crystal & space group & system & method & net magnetization [μB/atom] \\
\hline
L10 NiPt (110) surface & P4/mmm, no. 123 & 9.5 Å film & GGA-PBEsol & 0.53 \\